Simulation summary

formula & symmetry & functional & remark & top zone-centre optical mode [cm⁻¹] \\
\hline
ordered Al$_{0.5}$Ga$_{1.5}$Sn$_{2}$O$_{7}$ & P1 & SevenNet-0 (machine-learned potential) & without LO-TO splitting & 793 \\